Computed values

PBEsol on HSE06 geometries run on corundum (Al₂O₃), Hᵢ-Mg(Al), charge -1, spin 1/2, about C3 symmetry, nucleus: Al with 6 O at 1.88 to 1.97 Å and 1 H at 1.91 Å, 1.91 Å from the atom with the most spin (remark: this charge is never the stable one) finished: ²⁷Al quadrupolar coupling constant = 0.54 MHz, local spin population from Voronoi analysis = 0.007 electrons
PBEsol on HSE06 geometries run on wurtzite AlN (space group P6₃mc, no. 186), Hᵢ-V(Al), charge +1, spin 3/2, about Cs symmetry, nucleus: Al with 4 N at 1.87 to 1.88 Å, 1.88 Å from the atom with the most spin, mean of 2 alike, the lower in isotropic coupling's size of 2 such (remark: a state with opposed spins is lower; the ground state is unsure; the sign means little, as η is near 1) finished: ²⁷Al quadrupolar coupling constant = -2.97 MHz